Crystal	Symmetry	Case	Functional	Result
orthorhombic K₄Pd₂H₆BrCl	Imm2	-	GGA-PBEsol	volume 18.2 Å³ per atom
tetragonal ZrIr₂In	P4/mmm	neutral Ir antisite on the In site (IrIn), supercell size: 32 atoms	rev-vdW-DF2	density of states within about 0.4 eV of the Fermi level 0.371 states/eV per atom